Computed values

| Compound | Case | Method | Si-I distance of the newly formed bond in the product [Å] |
|---|---|---|---|
| α-cristobalite SiO2(101) with a single-silanol density of 4.9 × 10^14 cm⁻² | etch step (*O)3Si(OH) + HI(g) → (*O)3SiI + H2O(g) (HI replacing OH), 1.63 nm² supercell | r2SCAN+rVV10 | 2.44 |